First-principles data

At the r2SCAN+rVV10 level, Cs2CdZn5O7 (Pmn2_1, no. 31) shows a density of 6.23 g/cm³, an energy above competing phases of 36 meV/atom and a cohesive energy of 3.62 eV/atom.
According to DFT (r2SCAN), the (01-15) surface of Sr3Mg4ON4 (R-3m) has a surface energy of 0.99 J/m2.
According to DFT (r2SCAN), HfTa5N10 (Amm2, no. 38) has a net moment of 0.00 μB/atom.
At the DFT (r2SCAN) level, spinel AlV2O4 (Fd-3m, no. 227) shows a density of 4.57 g/cm³, an energy above competing phases of -43 meV/atom, a cohesive energy of 6.30 eV/atom and a states at Fermi level of 0.16 per eV per atom.